When Sc(CH3CH(CH2)CH3)Cl2 adsorbed on Al/Sc-terminated Al3Sc(111) is calculated with rev-vdW-DF2, the minimum adsorbate–surface Sc–Al distance is 2.82 angstrom, the shortest Sc-Sc bond length at the adsorbate/surface interface is 3.54 angstrom, the minimum adsorbate–surface C–Sc distance is 2.59 angstrom, the minimum adsorbate–surface H–Sc distance is 2.26 angstrom, the minimum adsorbate–surface Cl–Sc distance is 2.58 angstrom and the max. Sc-C bond length (adsorbate) is 2.67 angstrom.